Calculated properties

silicon dangling bond back-bonded to three silicon atoms near the interface of HfO2 with Si(001), 0.7 Å into the Si from interface 2, the lower (001) face of Si against HfO2, total charge 0, reaction: Si-H → bare Si + H on a nearby anion by HISS (remark: one path at one site in one model; the atom ends bonded to another, not bare; the same calculation in HSE06 missed its lab check) → reverse barrier 1.11 eV, reaction energy (final less initial state) 0.35 eV
(11-20) 4H-SiC with a nitrided SiO2 dielectric, Si atom (bonded to 1 O at 1.61 Å, 2 N at 1.72 to 1.87 Å and 1 C at 1.86 Å; 2.0 Å from the defect's centre; 0.7 Å into the 4H-SiC from the interface) at interstitial H (charge +1; 1.9 Å into the 4H-SiC from the interface) in a stack by r²SCAN ΔSCF on HSE06 geometries (remark: atoms' shifts narrowly missed their lab check; one small model of the interface; the frozen core made Si's shifts 12% too large in test molecules) → core-level Si 2p binding-energy shift (relative to the mean line inside the 4H-SiC without the defect) 2.38 eV
gaseous FeCpCl, name: chloro(cyclopentadienyl)iron by binary-encounter-Bethe (BEB) theory on G0W0 levels//ωB97X-D3(BJ) (remark: not checked against measurements) → total electron-impact ionization cross section at 70 eV 18.2 Å², total electron-impact ionization cross section at 100 eV 17.9 Å², total electron-impact ionization cross section at 200 eV 14.7 Å², total electron-impact ionization cross section at 500 eV 8.89 Å², total electron-impact ionization cross section at 1000 eV 5.48 Å²
the reaction Al(N(CH3)2)2I* → Al(N(CH3)2)I* + N(CH3)2* on Al/Cu-terminated θ-CuAl2(101) by harmonic transition-state theory on rev-vdW-DF2 (remark: this method missed its lab check on barriers) → log10 of the forward rate constant in s⁻¹ (200 °C) 7.5, log10 of the forward rate constant in s⁻¹ (300 °C) 8.6, log10 of the forward rate constant in s⁻¹ (400 °C) 9.5, log10 of the backward rate constant in s⁻¹ (300 °C, per site at unit coverages) 8.5, log10 of the reaction probability per collision from the gas (300 °C) 0.0
WSi2 (space group I4/mmm), N trapped at a vacancy of W, N next to 4 Si, including the vacancy's formation, N taken from N2 gas, removed W referred to the pure element by r2SCAN (remark: not checked against measurements; vacancy energies converge slowly with the cell's size in this crystal) → solution energy (without zero-point energy) 3.77 eV, solution energy (with zero-point energy) 3.80 eV
amorphous HfO2 with 6.7 F/nm², etch step *HfF4 + HF(g) → *HfF4-F + H (on 1 O), where F is shared with Hf (HF splitting its H-F bond), one Hf at the site coordinated before the step to O at 1.96, 2.03 and 2.03 Å and F at 2.16, 2.18, 2.25 and 2.43 Å, 1.19 nm² simulation cell by r²SCAN+rVV10 (remark: not checked against measurements; a barrierless path may exist; a higher saddle may lie on the way; one patch of a glass that a learned potential made; one site of one small amorphous model; the saddle covers only a later part of the step; the surface is metastable, as it has a lower form) → activation barrier (from the adsorbed state) 0.31 eV, transition-state energy (relative to the separated reactants) -0.85 eV
gaseous TiCl2(NMe2)2, name: dichlorobis(dimethylamido)titanium by binary-encounter-Bethe (BEB) theory on G0W0 levels//ωB97X-D3(BJ) (remark: not checked against measurements) → total electron-impact ionization cross section at 10 eV 0.218 Å², total electron-impact ionization cross section at 12 eV 1.12 Å², total electron-impact ionization cross section at 15 eV 4.29 Å², total electron-impact ionization cross section at 20 eV 10.5 Å², total electron-impact ionization cross section at 30 eV 19.3 Å², total electron-impact ionization cross section at 50 eV 26.3 Å²
ferroelectric LiTaO3, nickel-for-tantalum substitution (Ni_Ta), at the chemical-potential limit giving the lowest formation energy, Δμ(Ni) = -1.31 eV, Δμ(Ta) = -8.51 eV (elemental references) by r²SCAN with HSE06 band edges (remark: not checked against measurements) → formation energy with Fermi level at valence band top (charge -3) 9.63 eV, formation energy with Fermi level in mid gap 1.48 eV